WVGe4 (P4/mmm), (110) surface plane, 4.6 Å film
functional: r2SCAN
average nearest-neighbor distance: 2.611 Å
separation of the film's two opposite outermost atomic planes: 2.956 Å
smallest interatomic separation: 2.604 Å

In6Rh4La (I-42m), (100) surface plane, 10.3 Å film
functional: PBEsol
DOS within ~0.2 eV of E_F: 0.716 states/eV per atom

NbTi2HfN4 (P4mm), Sn_Ti (site 1 of 2), 1 in 8
functional: PBEsol
cell parameter a: 3.100 Å
c lattice constant: 8.680 Å
average bond length at the dopant site (6 nearest neighbors): 2.180 Å
volume change per atom: 2.066 %

Sn3Si3C4Ge2 (Cm)
functional: r2SCAN
DOS within ~0.4 eV of E_F: 0.114 states/eV per atom

FeLaSi2 (Cmcm), (001) surface plane, 10.0 Å film
functional: rVV10
remark: doubtful: it includes the strain energy of another functional's geometry
surface energy: 1.60 J m-2

W3Ni2N (P4132), neutral N-on-Ni antisite, 24-atom cell, from the pure elements
functional: HSE06
remark: doubtful: it includes the strain energy of another functional's geometry
defect formation enthalpy ΔH_f: 3.58 eV

Pd2Te (I4/mmm), (001) surface, 12.3 Å film
functional: r2SCAN
DOS within ~0.2 eV of E_F: 0.539 states/eV per atom

Al4Cu3 (R-3m), (11-20) surface plane, 4.2 Å film
functional: HSE06
remark: doubtful: it includes the strain energy of another functional's geometry
surface energy: 1.25 J m-2

Ga6InAs7 (Cm), Te_As (site 5 of 7), 1 in 21
functional: r²SCAN+SOC
remark: doubtful: it includes the strain energy of another functional's geometry
substitutional energy: 0.92 eV

Al4Ir3 (R-3m), (0001) surface plane, 6.7 Å film
functional: r2SCAN
remark: doubtful
electron work function: 4.49 eV

AlInMg6 (P4/mmm), Mn_Mg (next to 4 In and 8 Mg), 1 in 24
functional: MS1
remark: doubtful
net μ_spin per cell: 3.598 Bohr magnetons

LiZnPO4 (I-4), (100) surface, 11.8 Å film
functional: r2SCAN
surface energy: 0.75 J m-2